Crystal, Symmetry, Case, measured, Theory, Remark, Result
AuCu₅Sn₄, P1, "neutral vacant Sn site (site 2 of 4), 30-atom supercell", -, r2SCAN, -, electronic density of states near the Fermi level (within about 0.4 eV) 0.334 states/eV per atom
Zr3FeCu, C2/m, "(100) surface, 15.7 Å film", -, PBEsol, -, work function 3.00 eV
FeNiSi₂Zr, I-4m2, "(100) surface plane, t_film = 5.6 Å", -, PBEsol, -, work function 4.61 eV
AsN₂U₂, P-3m1, -, "ordered moment = 1.3 μB (for U, 4.2 K)", mBEEF, -, electronic density of states near the Fermi level (within about 0.4 eV) 1.433 states/eV per atom; spin polarisation in the vicinity of the Fermi level 93.90 %; largest local spin magnetic moment μ_spin 1.563 μB
Hg₂Se₇Zn₅, Imm2, "substitutional Cu impurity at the Hg site, substitution level 1/4", -, r²SCAN+D3(BJ), doubtful: it includes the strain energy of another functional's geometry, substitution energy E_sub 0.53 eV
ilmenite-type nickel titanium oxide, -, -, "ordered moment = 2.3 μB (for Ni, neutron diffraction)", r²SCAN+rVV10, not the ground state, largest local spin magnetic moment μ_spin 1.668 μB
MoSe₈V₃, Pm, "neutral vacant vanadium site (site 1 of 3), 24-atom supercell", -, r²SCAN+rVV10, -, electronic density of states near the Fermi level (within about 0.4 eV) 0.349 states/eV per atom; spin polarisation in the vicinity of the Fermi level 9.88 %; net μ_spin per cell 2.43 μB; largest local spin magnetic moment μ_spin 1.023 μB
AlInO₃, R3, "substitutional Zn impurity at the Al site (site 2 of 2), substitution level 1/8", -, r2SCAN, -, net μ_spin per cell 0.999 μB; largest local spin magnetic moment μ_spin 0.127 μB
FeCo2NiSe6, R3, -, -, HSE06, -, electronic density of states near the Fermi level (within about 0.4 eV) 0.316 states/eV per atom
SrCaSe4, P4/nbm, -, -, PBEsol, -, atomic volume 25.2 Å³/atom
AsSe2, C2/m, "sheet, 5 layers", -, r²SCAN+rVV10, -, ionization potential (IP) 5.18 eV
CoCu₂Ni₃, -, "(0001) thin film, ≈12 Å thick, Ni → Pt substitution at the outermost Ni sites", -, MGGAC, doubtful, spin polarisation in the vicinity of the Fermi level -57.33 %
ordered ScAs₀.₂₅Sb₀.₇₅, Cmmm, "neutral H interstitial defect, 32-atom supercell", -, OFR2, "doubtful: the average over energy may be far from the value at the Fermi level itself, and can even change the other way", electronic density of states near the Fermi level (within about 0.4 eV) 0.202 states/eV per atom
Ge₅Sn, P2₁, "neutral H interstitial defect, 24-atom supercell", -, PBEsol, -, calculated highest occupied to lowest unoccupied eigenvalue gap 0.000 eV
Zr6PdBi2, P31m, "Sn substituting for Bi, 1 in 6", -, MS-B86bl, doubtful: it includes the strain energy of another functional's geometry, substitution energy E_sub -0.35 eV
ZrFe3B2, P6/mmm, -, -, PBEsol+DMFT, -, maximum dynamically screened moment of a d shell in the paramagnetic state 0.495 μB; largest instantaneous d-electron local moment 1.785 μB; m*/m_band 1.625
AgPt₉Ta₂, P4/mmm, "neutral vacant Pt site (site 4 of 4), 24-atom host supercell, chemical potentials taken from the elemental phases", -, SCAN+rVV10, doubtful: it includes the strain energy of another functional's geometry, E_form 1.92 eV
Ba2TiO4, P21/c, "Lu substituting for Ba (8-fold site), 1 in 8", -, HSE06, -, "⟨d_NN⟩ (dopant site, 8-fold coordination) 2.429 Å; relative change in volume per atom -6.036 %"
gallium monophosphide, -, -, band gap = 2.26 eV (approximate), HSE06, -, calculated largest eigenvalue gap in the neighborhood of the Fermi level 2.270 eV; calculated highest occupied to lowest unoccupied eigenvalue gap 2.270 eV
ZrSnTeS3, -, "Bi substituting for S (site 1 of 3) in a sheet, 1 in 18", -, r2SCAN, doubtful: a label or description may not fit the structure that was computed, "⟨d_NN⟩ (dopant site, 3-fold coordination) 2.824 Å"
iron monoaluminide, Imma, "(110) surface plane, t_film = 9.6 Å", -, PBEsol, -, net magnetic moment μ 0.87 μB per atom
Mg2Cd2S3Te, P3m1, "Sb substituting for Te, 1 in 4", -, r2SCAN, -, substitution energy E_sub 1.44 eV
IrCu2Al3, P4/mmm, "neutral Al-on-Ir antisite, 24-atom cell", -, r²SCAN+SOC, -, electronic density of states near the Fermi level (within about 0.4 eV) 0.251 states/eV per atom
barium zinc oxide, Cmcm, "neutral vacant O site (site 2 of 2), 32-atom host supercell, chemical potentials taken from the elemental phases", -, r2SCAN, -, E_form 4.83 eV